Simulation summary

| Compound | Space group | System | Method | Result |
|---|---|---|---|---|
| Heusler TiRu2Al | Fm-3m | - | DFT (r2SCAN) | electronic density of states near the Fermi level (within about 0.2 eV) 0.855 states/eV per atom; average band velocity magnitude at E_F 3.463 10⁵ m/s; isotropically averaged Drude plasma energy 4.862 eV; direction-averaged ρλ 8.342 10⁻¹⁶ Ω m² |
| MoWC₂ | P-6m2 | - | WC | electronic density of states near the Fermi level (within about 0.2 eV) 0.170 states/eV per atom |
| YMgGe | P6₃/mmc | at the lattice parameters of YAuGe | DFT-PBEsol | electronic density of states near the Fermi level (within about 0.2 eV) 0.515 states/eV per atom |
| TiAl3-type TaGa₃ | - | biaxially strained by -1.2% in the (001) plane | DFT-PBE | electronic density of states near the Fermi level (within about 0.2 eV) 0.202 states/eV per atom; average band velocity magnitude at E_F 3.842 10⁵ m/s; ΔE vs. the undeformed cell 3.808 meV atom⁻¹; mean in-plane stress (negative in compression) -3.653 GPa |
| Sr₂N | R-3m | at the lattice parameters of Ca₂N | r2SCAN+SOC | electronic density of states near the Fermi level (within about 0.2 eV) 0.311 states/eV per atom; average band velocity magnitude at E_F 4.680 10⁵ m/s |
| Li₂F | P-3m1 | at the lattice parameters of Ag₂F | DFT-PBEsol | electronic density of states near the Fermi level (within about 0.2 eV) 0.139 states/eV per atom; isotropically averaged Drude plasma energy 4.085 eV; ab-plane unscreened plasma frequency 4.928 eV; Drude plasma energy ħω_p along the c axis 1.215 eV; direction-averaged ρλ 23.92 10⁻¹⁶ Ω m²; resistivity–mean free path product in the basal plane 16.43 10⁻¹⁶ Ω m² |
| CuAl2 | P-3m1 | on the lattice of NiAl2 | DFT (LDA) | electronic density of states near the Fermi level (within about 0.2 eV) 0.213 states/eV per atom |
| delta-TiH2 | Fm-3m | - | DFT-PBEsol | electronic density of states near the Fermi level (within about 0.2 eV) 0.561 states/eV per atom; average band velocity magnitude at E_F 1.952 10⁵ m/s; isotropically averaged Drude plasma energy 2.962 eV; direction-averaged ρλ 10.63 10⁻¹⁶ Ω m² |